Calculated properties

AuPd3 (Pmm2) by DFT-PBEsol -> volume 15 Å^3/atom
Mn2FeGa (F-43m) by HSE12 -> calculated band gap 0.0 eV
LiAlTe2 (P3m1) by WC -> frequency of the highest optical mode at Γ in the computed cell 367.4 cm⁻¹
NaAlAsH (No. 186), P = 6 GPa by DFT-r2SCAN -> calculated min. direct gap 3.245 eV
Al5N3P2 (No. 160) by PET-MAD-S 1.6 (machine-learned potential) -> lowest optical-branch frequency at the BZ center (negative for an imaginary mode) 77.63 cm⁻¹
Ca2Pd3 (No. 71) by DFT-r2SCAN -> E_form -0.7 eV/atom
Cr3MnGa2 (No. 99) by DFT-HSE06 -> DOS within ~0.2 eV of E_F 0.478 states/eV per atom, polycrystalline shear modulus in the Voigt-Reuss-Hill approximation 129.1 GPa, aggregate Young's modulus Y (VRH) 323.1 GPa, elastic stiffness constant C11 399.1 GPa, elastic stiffness constant C12 127.9 GPa, elastic stiffness constant C13 150.6 GPa
antiperovskite Fe3PtN by TPSS -> volume 11 Å^3/atom